Calculated properties

When the band of the symmetric Ru-F stretch of F bonded to three Ru (3 modes per cell) at the reacting site after the step WF4* → WF3* + F* (earlier: WF6 dissociates at its bond to F, then the fragment gives F to the face) on clean Ru(0001) surface (1.0 nm² supercell) is calculated with PBEsol (remark: the product may have lower forms), the mean length of the stretching bonds is 2.228 Å. When the band of the symmetric C-H stretch of CH2 bonded to C and O (mixed with the symmetric C-H stretch of CH3 bonded to C; one mode per cell) at the reacting site after the step O-H* + SiMe3(OEt) → O-SiMe2(OEt)* + CH4 on a-SiO2 (4.1 OH/nm²) (1.5 nm² supercell) is calculated with PBEsol (remark: such values missed their lab check in r2SCAN+rVV10; one small patch, and a learned potential made the glass; the product may have lower forms), the harmonic wavenumber is 2953 cm-1. When C on O's site next to Ti on Hf's site in HfO2 (space group Pca21) (charge -1, spin 1/2, on the O site with 3 Hf at a mean 2.10 Å, about C1 symmetry, nucleus: O with 4 Hf at 2.13 to 2.25 Å, 2.86 Å from the atom with the most spin) is calculated with DD-PBE0 on HSE06 geometries (remark: this charge is never the stable one; the electron may be partly the host's own), the isotropic ¹⁷O hyperfine coupling a is -9.39 MHz, the axial ¹⁷O hyperfine coupling b (A∥ = a + 2b) is -3.15 MHz, the quadrupole coupling eQVzz/h of ¹⁷O is -1.21 MHz and the net spin on the atom (in its Voronoi cell) is 0.023 electrons. When the band of the scissor of CH2 bonded to C and N (mixed with the antisymmetric deformation of CH3 bonded to C; 2 modes per cell) at the reacting site before the step O-SiH2(NEt2)* + H2O → O-SiH2(OH)* + HNEt2 (earlier: SiH2(NEt2)2 binds at O-H and loses NEt2 as HNEt2) on a-InGaZnO4 (6.9 OH/nm²) (1.2 nm² supercell) is calculated with r2SCAN+rVV10 (remark: such values missed their lab check in r2SCAN+rVV10; one small patch, and a learned potential made the glass), the harmonic wavenumber of the band's lowest mode is 1471 cm-1 and the harmonic wavenumber of the band's highest mode is 1493 cm-1. When the reaction Cu* + Cl* + H2O(g) → Cu(OH)* + HCl(g) at a top Cu atom (originally bonded to 3 Cl) on CuCl surface with (110) orientation (surface unit cell of 1.60 nm²) is calculated with ωB97M-V//r2SCAN+rVV10 (remark: not checked against measurements; the whole slab distorted, so it may not be the real surface), the reaction energy of the ligand's uptake is 1.13 eV. We ran r2SCAN ΔSCF on r2SCAN+rVV10 geometries on a C atom (in C4H12N2Ti; bonded to 3 H and N; C-N 1.45 Å) of the adsorbed product of the step Ti(NMe2)3* → Ti(NMe2)2* + NMe2* (earlier: Ti(NMe2)4 dissociates at its bond to NMe2) on clean Cu(111) surface (surface concentration Γ = 1.14 nm⁻²) (remark: not checked against measurements; the product may have lower forms) and found that its core-level C 1s binding-energy shift (relative to C bonded to 3 H and N in gaseous Ti(NMe2)4, a mean over 8 such atoms, after adding the adsorbate-free surface's work function) is 0.01 eV, its initial-state part of the C 1s shift (relative to C bonded to 3 H and N in gaseous Ti(NMe2)4, a mean over 8 such atoms, after adding the adsorbate-free surface's work function) is 2.13 eV and its final-state (screening) part of the C 1s shift (relative to C bonded to 3 H and N in gaseous Ti(NMe2)4, a mean over 8 such atoms, after adding the adsorbate-free surface's work function) is -2.12 eV. When the band of the in-plane vibration of H bonded to three Mo (mixed with the up-and-down vibration of H bonded to three Mo; the higher in wavenumber of 2 such; one mode per cell) at the reacting site before the step C5H5* + H* → CpH (earlier: CpH dissociates at a bond to H) on clean Mo(110) surface (1.1 nm² supercell) is calculated with PBEsol (remark: such values missed their lab check in r2SCAN+rVV10), the harmonic wavenumber is 866 cm-1. We ran DLPNO-CCSD(T)/CBS//B3LYP-D4 plus ωB97M-V/SMD solvation on ClO⁻ oxidation of the silicon–hydrogen bond of SiH3-H in aqueous medium (etchant conc. 1 M, 3 added explicit waters, alternate to the lowest path located, single-step oxidation mechanism) (remark: this method missed its lab check; only the oxidant's O transfer was searched, and its Cl transfer may be much faster) and found that its Gibbs energy barrier at 25 °C (largest rise from the reactants or any minimum reached first) is 89.8 kJ/mol. We ran DD-r2SCAN on As on Si's site next to interstitial N in diamond cubic Si (space group Fd-3m) (net spin 1 μB at charge +1 and 0 μB at charge 0) (remark: one charge is never the lowest (negative U); such barriers missed their lab check, and real ones can be far lower) and found that its classical capture barrier from the configuration-coordinate curves (hole capture at charge 0) is 0.05 eV. We ran binary-encounter-Bethe (BEB) theory on G0W0 levels//ωB97X-D3(BJ) on gaseous AlH3(NH3) (name: amminetrihydridoaluminium) (remark: this method missed its lab check) and found that its peak total electron-impact ionization cross section is 7.89 Å². We ran HSE06-D3(BJ)//r2SCAN+rVV10 on the etch step HCl(g) → Cl (on 1 Ga) + H (on 1 O) (HCl splitting its H-Cl bond, starting over Ga and O) on fluorinated (010) surface of β-Ga2O3, with terminal and bridging F at 2.9 and 8.7 nm⁻² respectively (1.37 nm² supercell) (remark: not checked against measurements; the surface is metastable, as it has a lower form) and found that its activation barrier (from the adsorbed state) is 0.52 eV, its transition-state energy (relative to the separated reactants) is -0.10 eV and its reverse barrier is 0.54 eV. We ran r2SCAN on interstitial O near the interface of amorphous HfO2 on amorphous InGaZn4O7 (1.6 Å into the amorphous HfO2 from interface 2, bonded to 1 O at charge +2, bonded to 1 Hf + 1 In + 2 Zn at charge -2) (remark: one site in one model; shallow levels aren't counted; the defect moves or rebonds away from this site; its depth differs with its charge) and found that its stable charge with the Fermi level at the VBM of amorphous InGaZn4O7 is 1 e and its stable charge with the Fermi level at the CBM of amorphous InGaZn4O7 is -2 e.